Calculations on GaAlPSb (Cc) with DFT (LDA) yield a longitudinal speed of sound in a polycrystal of 5.371 km/s, a transverse speed of sound in a polycrystal of 3.089 km/s and an elastic Debye temperature of 356.2 K.
Calculations on In5NAs3Sb (R3m) (at p = 0.5 GPa) with hybrid DFT (HSE06) yield a volume of 26.7 Å³/atom.
With r2SCAN0, we obtain for H2SeCl (P1) a calculated band gap of 4.62 eV.
With DFT (r2SCAN), we obtain for LiScC (F-43m) (-2% uniaxial strain along [111]) a lattice constant a of 5.306 Å, a density of 2.843 g/cm³, a mean distance to the nearest neighbour of 2.254 Å, a shortest distance from Li to its first shell of neighbours of 2.245 Å, a longest distance from Li to its first shell of neighbours of 2.315 Å and a mean transverse strain of 0.637 %.